BaMg2In2 [I4/mmm] | r²SCAN | average volume per atom: 29.9 A^3/atom
cubic nickel palladium arsenide (Ni8Pd3As4) [Fm-3m, cubic] | r²SCAN | average volume per atom: 12.4 A^3/atom